First-principles data

GePtV (#11), +3% biaxial strain in the (100) plane by DFT-r2SCAN → near-Fermi-level density of states (DOS, window half-width ≈ 0.2 eV) 0.559 states/eV per atom, strain energy 19.67 meV/atom, mean biaxial stress (tension positive) 6.698 GPa
Bi₂CaZr (#166) by r2SCAN-L → near-Fermi-level density of states (DOS, window half-width ≈ 0.2 eV) 0.242 states/eV per atom, Fermi-surface average of v_F 5.162 10⁵ m/s
L12 HfPt₃, -2.25% biaxial strain in the (001) plane by SG4 → near-Fermi-level density of states (DOS, window half-width ≈ 0.2 eV) 0.067 states/eV per atom, strain energy 22.15 meV/atom, mean biaxial stress (tension positive) -10.40 GPa
FeMn₂Si (#216), on the lattice of Mn2FeGe by PBEsol+SOC (remark: doubtful) → near-Fermi-level density of states (DOS, window half-width ≈ 0.2 eV) 0.475 states/eV per atom, largest local spin magnetic moment μ_spin 2.829 μB, highest atom-resolved orbital moment m_L in absolute value 0.020 μB
Ti2MoAl5 (Pmmm) by DFT-r2SCAN → near-Fermi-level density of states (DOS, window half-width ≈ 0.2 eV) 0.570 states/eV per atom
TaWS2Se2 (P3m1), +3% biaxial strain in the (0001) plane, other dimensions held by HSEsol → near-Fermi-level density of states (DOS, window half-width ≈ 0.2 eV) 0.370 states/eV per atom
HfMo₅ (#123) by optB88-vdW → near-Fermi-level density of states (DOS, window half-width ≈ 0.2 eV) 0.572 states/eV per atom
Fe₂Sb₂Sr (#164), on the lattice of SrMn2Sb2 by MS-B86bl (remark: doubtful: it relaxed to a cell whose proportions differ from the given one's by over 8%) → near-Fermi-level density of states (DOS, window half-width ≈ 0.2 eV) 0.869 states/eV per atom, near-E_F spin polarization -33.51 %, largest local spin magnetic moment μ_spin 3.094 μB
In3Sn (Pm-3m) by BEEF-vdW (remark: doubtful) → near-Fermi-level density of states (DOS, window half-width ≈ 0.2 eV) 0.425 states/eV per atom
CY (#166), on the lattice of YB by HSE03 → near-Fermi-level density of states (DOS, window half-width ≈ 0.2 eV) 0.461 states/eV per atom, Fermi-surface average of v_F 4.701 10⁵ m/s
LaYCu2Al6 (Amm2) by DFT-r2SCAN → near-Fermi-level density of states (DOS, window half-width ≈ 0.2 eV) 0.250 states/eV per atom
InRhRuSn (#216) by SOGGA11 → near-Fermi-level density of states (DOS, window half-width ≈ 0.2 eV) 0.593 states/eV per atom, Fermi-surface average of v_F 3.439 10⁵ m/s, isotropic shear modulus μ (Hill approximation) 44.23 GPa, Hill-averaged Young's modulus 120.9 GPa, single-crystal elastic constant C11 196.6 GPa, single-crystal elastic constant C12 129.2 GPa